Crystal, System, Theory, Remark, Defect formation energy in charge state +1 [eV]
Si vacancy near the SiO2/Si0.75Ge0.25(110) interface (Si0.75Ge0.25 strained to Si), "in Si0.75Ge0.25, 8.7 Å off interface 1, site with 3 Ge and 1 Si bonds, E_F − E_VBM(Si0.75Ge0.25) = 0, Si as reservoir", HSE06, one site in one model; not converged with the cell's size; not checked against measurements, 3.49